Formula	Symmetry	Theory	400–700 nm absorption cross section per volume of a sphere in water in the small-particle limit [μm²/μm³]	700–1350 nm absorption cross section per volume of a sphere in water in the small-particle limit [μm²/μm³]
Sr2Cu4AlGe3	P-4m2, no. 115	r²SCAN	27	6.2